First-principles data

1. SrVO2(PO4) in P21/c: r²SCAN bulk modulus 84 GPa
2. KNa₂AsO₄ in Pmn2₁: r²SCAN calculated band gap 4.3 eV